Computed values

TiCu$_2$Al in Fm$\bar{3}$m, Re$_{\mathrm{Cu}}$ defect, 25% Re doping by HSE12s+SOC → density of states within about 0.4 eV of the Fermi level 0.393 states/eV per atom
Mg$_4$CdHgSe$_6$ in P1 by r2SCAN → mean electron effective mass 0.19 electron masses
FeF2 in C2/m, (110) surface, 6.5 Å film by WC (remark: not the ground state) → electron affinity 4.33 eV
BaVSn$_2$F$_8$ in P$\bar{1}$, (010) face, 5.5 Å thin film by PBEsol+DMFT → calculated band gap 3.65 eV
Ni$_3$Zn in I4/mmm, V$_{\mathrm{Zn}}^{×}$ defect, 32-atom host supercell, Ni-rich regime by PBEsol → formation energy 1.99 eV
ordered Hf$_{0.6}$Zr$_{0.4}$S$_{1.6}$Te$_{0.4}$ in P$\bar{3}$m1, Cl$_{\mathrm{S}}$ defect (site 1 of 4), sublattice concentration 1/32 by PET-OMat-S (machine-learned potential) (remark: doubtful: it includes the strain energy of another functional's geometry) → substitution energy -0.38 eV
Co$_6$Ni$_3$Cu in Amm2, V$_{\mathrm{Ni}}^{×}$ defect (next to 8 Co, 2 Cu and 2 Ni), supercell of 30 atoms by BEEF-vdW → density of states within about 0.4 eV of the Fermi level 1.067 states/eV per atom, spin polarisation near the Fermi level -71.57 %, net spin moment of the cell 35.35 μB, largest spin moment on one atom 1.746 μB
Sr2Pd4ZnSi3 in P-4m2 by revTPSS → density of states within about 0.4 eV of the Fermi level 0.518 states/eV per atom